Q: What does HISS give for Au incorporated on the Hf sublattice in monoclinic HfO2 (#14) (spin state with total moment 1 μB for defect charge 0 and 0 μB for defect charge -1) (remark: one charge is never the lowest (negative U))?
A: The mass-weighted displacement ΔQ between the charge states (0/-1) is 3.58 amu^½ Å and the largest displacement of an atom between the charge states (0/-1) is 0.18 Å.